Calculated properties

Formula, Symmetry, System, Theory, Remark, Result
wurtzite AlN, P63mc, "Ge on Al's site next to Li on Al's site, charge 0, spin 1/2, about Cs symmetry", r²SCAN on HSE06 geometries, -, net spin on all the Al atoms 0.00 electrons; net spin on all the Ge atoms 0.00 electrons; net spin on all the Li atoms 0.02 electrons; net spin on all the N atoms 0.98 electrons
low quartz (silica), -, "Ir-for-Si substitution (Ir_Si), charge -2, spin 1/2, about C1 symmetry, nucleus: O with 1 Si at 1.58 Å and 1 Ir at 1.99 Å, 1.99 Å from the atom with the most spin", hybrid DFT (HSE06), -, principal ¹⁷O hyperfine value (smallest in size) 14.2 MHz; principal ¹⁷O hyperfine value (middle in size) 17.1 MHz; principal ¹⁷O hyperfine value (largest in size) -24.7 MHz; core-polarization part of the isotropic ¹⁷O hyperfine coupling 9.39 MHz
amorphous Ga-Zn oxide (Ga:Zn = 1:5), -, "O atom (neighbours Zn at 1.93 Å (which has 4 O), Zn at 1.94 Å (4 O), Zn at 1.96 Å (4 O), Zn at 2.06 Å (5 O); 3.55 Å from the defect) at an O vacancy (charge 0; the missing O was bonded to 4 Zn; nearest metals Zn at 1.5 Å, Zn at 1.6 Å, Zn at 2.3 Å, Zn at 2.4 Å and Zn at 3.6 Å), 1 eV broadening, energy scale calibrated to ZnO's measured peak", r²SCAN with half a core hole, not checked against measurements; a learned potential made the glass, peak cross-section of the O K-edge absorption (1st of 2 peaks) 1.06 Mb; peak cross-section of the O K-edge absorption (2nd of 2 peaks) 0.54 Mb
"amorphous mixed oxide of indium, gallium and zinc in the atomic proportions 2:3:1", -, "O atom (bonded to 2 In, 1 Ga and 1 Zn; to 1 In, 1 Ga and 1 Zn without the defect; 2.62 Å from the defect) at interstitial H (charge -1; as H on metal; nearest metals In at 1.9 Å, In at 2.0 Å, Ga at 3.0 Å, Ga at 3.2 Å and In at 3.4 Å)", LAK on r²SCAN geometries, such values missed their lab check; a learned potential made the glass; the structure isn't a minimum in HSE06; usually not the lowest form at this charge, quadrupole coupling C_Q of ¹⁷O 2.94 MHz
amorphous Ga-Zn oxide (Ga:Zn = 2:1), -, "Zn atom (bonded to 4 O; 3.41 Å from the defect) at an O vacancy holding one H (charge -1; as H on metal; the missing O was bonded to 2 Ga and 2 Zn; nearest metals Ga at 1.6 Å, Ga at 2.1 Å, Zn at 2.4 Å, Zn at 3.3 Å and Zn at 3.4 Å)", LAK on r²SCAN geometries, such values missed their lab check; a learned potential made the glass; metals trap two of the electrons; includes a lasting rearrangement of the glass, quadrupole coupling C_Q of ⁶⁷Zn 18.8 MHz
monoclinic HfO2(-111) hydroxylated to 2.3 bridged and 2.3 terminal OH groups/nm², -, "O atom (bonded to C, and to Hf of the surface) of intact adsorbed HCHO, adsorbate coverage of 0.76 per nm²", HSE06 ΔSCF on r²SCAN+rVV10 geometries, "its lab check passed, but had no case like this; a bond of the surface opens", "core-level O 1s binding energy (from the vacuum level of the adsorbate-free surface, calibrated to one measured line) 535.78 eV; core-level O 1s binding-energy shift (relative to the substrate's own line) 0.58 eV"
bare La2O3(0001) in its hexagonal polymorph, -, "ordered monolayer of the amine C4H11N (R-NH2 → RNH2*, R = butyl), coverage 2.99 molecules nm⁻², 2 per surface cell", rev-vdW-DF2, this kind of calculation missed its lab check, "monolayer thickness (from the uncoated surface's top atom to the molecules', not counting H) 4.0 Å"
sinoite (disilicon dinitride oxide), -, "P–P defect pair (P_Si–P_Si), charge -1, spin 1/2, about C1 symmetry, nucleus: P with 3 N at 1.53 to 1.69 Å and 1 O at 1.59 Å, part of the defect, 4.84 Å from the atom with the most spin", hybrid DFT (HSE06), this charge is never the stable one, net spin on the atom (in its Voronoi cell) 0.000 electrons
wurtzite ZnO(10-10) fluorinated to 11.9 F/nm², -, "surface Zn atom (bonded to O and 2 F, and to O of the adsorbate; 0.3 Å below the adsorbate-free surface's top heavy atom) beside intact adsorbed hexafluoroacetylacetone (enol), adsorbate coverage of 0.75 per nm²", PBEsol ΔSCF on r²SCAN+rVV10 geometries, "its lab check passed, but had no case like this; the surface is metastable, as it has a lower form; its calibration, in a metal, may not carry over; at best metastable, as a reacted form is lower; a bond of the surface opens", "core-level Zn 2p3/2 binding energy (from the vacuum level of the adsorbate-free surface, calibrated to one measured line) 1028.36 eV"
excess Ni atom in non-crystalline HfAl2O5, -, "charge state q = +1, lowest-energy site per supercell, averaged over supercells", DFT (r2SCAN), a learned potential made the glass, Bader charge of Ni 0.73 e; net spin moment 1 μB
cubic Y2O3, Ia-3, "Al on Y's site next to interstitial O, charge +2, on the Y site with 6 O at 2.25 to 2.33 Å, atom: O with 2 O at 1.46 to 1.47 Å and 1 Al at 1.93 Å, part of the defect", r²SCAN ΔSCF, such values missed their lab check, initial-state part of the O 1s shift (relative to the perfect crystal) 6.76 eV
gas-phase conversion of TaH2(CH3)Cl2 to TaH3Cl2 via protonolysis by H2 with release of CH4, -, -, PW6B95-D3(BJ)//ωB97X-D3(BJ), the same calculation in ωB97M-V missed its lab check on activation energies, "activation enthalpy at 298 K (from separated reactants, singlet path) 69.6 kJ/mol"
Ru(CH2CHCHCH2)(CO)3* → Ru(CH2CHCHCH)(CO)3* + H* on Ru(0001) with 10.1 × 10¹⁴ H atoms/cm² present beforehand, -, periodic surface cell of 1.59 square nanometres, harmonic transition-state theory on r²SCAN+rVV10//rev-vdW-DF2, "the same calculation in rev-vdW-DF2 missed its lab check on clean surfaces' barriers; the search may have missed a lower arrangement of the layer; may be too fast, as any rise to the separated fragments isn't counted", "log10 of the reaction probability per collision from the gas (300 °C, if the layer doesn't block it) 0.0"
magnesium oxide (MgO), -, "H–Ga defect pair (H_i–Ga_Mg), ground-state structure at each charge state q", hybrid DFT (HSE06), not checked against measurements, change in formation energy at a hydrostatic volume change of -1.5% (charge 0) 184 meV; change in formation energy at a hydrostatic volume change of +1.5% (charge 0) -184 meV; change in formation energy at -2% biaxial strain in the (001) plane in the most favourable orientation (charge 0) 231 meV; change in formation energy at -1% strain under uniaxial stress along [110] in the most favourable orientation (charge 0) 50 meV; change in formation energy at +1% strain under uniaxial stress along [110] in the most favourable orientation (charge 0) -109 meV
V_Ga near the Al2SiO5/GaN(0001) interface, -, "6.1 Å into GaN off interface 1, the Ga polar face (0001) of GaN abutting Al2SiO5, 4 N bonds, Fermi level at the valence-band edge of GaN, Ga referenced to α-Ga", HISS, one site in one model; the defect moves or rebonds away from this site; not converged with the cell's size; a hybrid's energy for a metal is a doubtful reference; not checked against measurements, formation energy (charge +3) 3.83 eV
substitutional chlorine impurity (Cl_O) in an amorphous oxide of In and Ga in the atomic ratio 1:5, -, "mean over sites, Fermi level at the conduction band minimum, against ½Cl2 and ½O2", DD-PBE0, "a learned potential made the glass; not checked against measurements; some of its traps are shallow in r2SCAN, and may ionise in a larger cell", formation energy (charge -1) 3.04 eV
gas-phase reaction TiCp(OMe)3 → Ti(OMe)3 + Cp, -, -, a collision-limit estimate on ωB97M(2)//PBE0-D3(BJ), not checked against measurements, log10 of an upper bound on the high-pressure rate constant in s⁻¹ (200 °C) -12.7; log10 of an upper bound on the high-pressure rate constant in s⁻¹ (300 °C) -6.9; log10 of an upper bound on the high-pressure rate constant in s⁻¹ (400 °C) -2.7
cubic zinc-blende ZnO with 4.17% of the cations substituted by Li and 4.17% by Y, -, "unstressed, disorder represented by a single Zn44Li2Y2O48 quasirandom cell", r²SCAN+rVV10, -, effective coordination number of Zn 4.0; mean bond length of Zn 1.966 Å; effective coordination number of Y 4.0; mean bond length of Y 2.131 Å; effective coordination number of Li 3.9; mean bond length of Li 1.961 Å
β-silicon nitride, -, "vacancy–P defect pair (V_N–P_Si), N site surrounded by 3 Si atoms averaging 1.74 Å away, m_tot(q = +1) = 1 μB, m_tot(q = 0) = 0 μB", hybrid DFT (HSE06), one charge is never the lowest (negative U); such values missed their lab check, emission width at 0 K (electron capture at charge +1) 0.59 eV
reaction Co(acac)2* + H* → Co(acac)* + Hacac* on Si-terminated CoSi2(111) precovered with 8.1 H per nm², -, "1.49 nm² cell, Hacac: acetylacetone (enol), acac: acetylacetonate", RPBE//rev-vdW-DF2, "the layer has a lower arrangement that the search missed; the barrier may be too high, as the path starts above the reactants' lowest state; DFT didn't follow the whole path", activation barrier from the separately adsorbed reactants 1.01 eV
fluorine-passivated Si(100)-2×1 surface with a single F on every dimer atom, -, "F atom (in F4S, which has no bond to the surface; bonded to S; F-S 1.55 Å; one of 2 alike) of reacted SF6 (split into F4S (with no bond to the surface) and 2 × F (on Si)), adsorbate coverage of 0.85 per nm²", PBEsol ΔSCF on r²SCAN+rVV10 geometries, "its lab check passed, but had no case like this; other products may be lower; less sure, as electrons probably drifted into a level that the hole pulls down", "core-level F 1s binding energy (from the vacuum level of the adsorbate-free surface, calibrated to one measured line) 694.11 eV"
gallium nitride (GaN), -, "Mn–Li defect pair (Mn_Ga–Li_Ga), charge 0, spin 1, about Cs symmetry, nucleus: N with 1 Mn at 1.71 Å, 2 Ga at 2.00 Å and 1 Li at 2.27 Å, 1.71 Å from the atom with the most spin", DD-PBE0 on HSE06 geometries, -, isotropic ¹⁴N hyperfine coupling a -2.68 MHz; axial ¹⁴N hyperfine coupling b (A∥ = a + 2b) -1.98 MHz; quadrupole coupling eQVzz/h of ¹⁴N 1.04 MHz; net spin on the atom (in its Voronoi cell) -0.035 electrons
excess Ca atom in non-crystalline Zn2SiO4, -, "charge state q = 0, lowest-energy site per supercell, averaged over supercells", DFT (r2SCAN), this method missed its lab check; a learned potential made the glass; charge or spin leaves the guest in some cells, distance from Ca to its nearest atom 2.20 Å
non-crystalline In-Zn oxide of metal composition In:Zn = 5:1, -, "O atom (bonded to 4 In at 2.10 to 2.40 Å), non-defective cell, melt-quench realization 3", DFT (r2SCAN), such values missed their lab check; a learned potential made the glass, quadrupole coupling C_Q of ¹⁷O -2.38 MHz; field-gradient asymmetry η 0.64
excess Pd atom in non-crystalline Si3N4, -, "charge state q = +2, lowest-energy site per supercell, averaged over supercells", DFT (r2SCAN), this method missed its lab check; a learned potential made the glass; the guest binds to a flaw of the glass in some cells, distance from Pd to its nearest atom 1.99 Å
iridium (Ir), Fm-3m, "random substitution of iridium by molybdenum, 5.8 defects per 100 lattice sites, static lattice, directionally averaged", PBEsol + Kubo-Greenwood, "spin-orbit coupling, which is left out, would probably raise it", residual resistivity 10.5 μΩ cm; residual resistivity per defect concentration 1.8 μΩ cm per % of sites
"hydroxylated α-Al2O3(0001), with 15.3 bridging OH per nm²", -, "band of the bend of OH bonded to two Al (the higher in wavenumber of 2 such; 2 modes per cell) at the reacting site before the step O-SiMe3* + TiCl4 → O-TiCl3* + SiMe3Cl (earlier: SiMe3(NMe2) binds at O-H and loses NMe2 as HNMe2), 1.4 nm² cell", rev-vdW-DF2, such values missed their lab check in r2SCAN+rVV10, harmonic wavenumber (intensity-weighted mean) 958 cm-1
rutile TiO2 with 3 B for Ti and 1 interstitial B in 12 formula units, -, "lowest arrangement found, stress-free, space group P1, the ideal rutile cell's axes a ≤ b", DFT (LDA), "the same calculation in r2SCAN+rVV10 missed its lab check; the rutile cell is partly reconstructed; the rutile cell can't hold a distortion that may lower it; the cell is polar, so this may be a frozen ferroelectric's response; undoped rutile TiO2 comes out much too soft", soft-mode frequency along a 124 cm-1; soft-mode frequency along b 140 cm-1; soft-mode frequency along c 327 cm-1; soft-mode share of the ionic permittivity along a 0.26; soft-mode share of the ionic permittivity along b 0.20; soft-mode share of the ionic permittivity along c 0.13
"amorphous mixed oxide of indium, gallium and zinc in the atomic proportions 5:1:6", -, "H atom (of a hydroxyl; nearest O at 0.979 and 1.76 Å; its O has Zn at 1.98 Å (which has 4 O), Zn at 2.15 Å (4 O), In at 2.16 Å (5 O)) at interstitial H (charge -1; as a hydroxyl; nearest metals Zn at 2.3 Å, Zn at 2.4 Å, Zn at 2.5 Å, In at 2.9 Å and Zn at 2.9 Å)", HSE06 on r²SCAN geometries, "such values missed their lab check, which had only other elements; a learned potential made the glass; it may ionize in a larger cell; metals trap two of the electrons, and in HSE06 such forms are almost never as stable as charge +1; includes a lasting rearrangement of the glass", quadrupole coupling C_Q of ²H 0.253 MHz; field-gradient asymmetry η 0.03
clean Mo(100) surface after addition of 10.1 N/nm², -, "recoil ejection of Mo from the surface, out-of-plane outward kick to Mo, recoil energy 7.634 eV, surface bonds 9 Mo-Mo and 4 Mo-N, 0.25 Å below the highest atom, 0.79 nm² cell, T 0 K, one MD run", r²SCAN molecular dynamics, -, gain in potential energy (at 14.73 fs) 1.18 eV; gain in potential energy (at 27.81 fs) 2.47 eV; gain in potential energy (at 47.46 fs) 4.34 eV; gain in potential energy (at 69.92 fs) 5.43 eV; gain in potential energy (at 97.99 fs) 5.93 eV; gain in potential energy (at 131.67 fs) 6.48 eV
amorphous In-Zn oxide (In:Zn = 1:1), -, "In atom (bonded to 5 O; 2.59 Å from the defect) at interstitial H (charge -1; as a hydroxyl; nearest metals Zn at 2.5 Å, In at 2.6 Å, In at 2.8 Å, Zn at 2.8 Å and In at 3.5 Å)", LAK on r²SCAN geometries, "such values missed their lab check, which had only other elements; a learned potential made the glass; it may ionize in a larger cell; metals trap two of the electrons, and in HSE06 such forms are almost never as stable as charge +1; includes a lasting rearrangement of the glass; the sign means little, as η is near 1", quadrupole coupling C_Q of ¹¹⁵In 200 MHz
Si42C10O64 model of amorphous silicon oxycarbide containing 9 at.% carbon and no hydrogen, -, "reaction Si-C + H2S → Si-SH + H-C of one molecule with one Si-C bond, reaction at Si having 2 Si–O and 2 Si–C bonds, cleaving a representative 1.89 Å bond to C that is 4-fold coordinated by Si at 82°, 112° and 120° to the cleaved bond", r²SCAN on r²SCAN+rVV10 geometries, not checked against measurements; the glass is a bond-switching model, energy of the molecule beside the bond before it reacts (relative to the free gas and the empty glass) -0.18 eV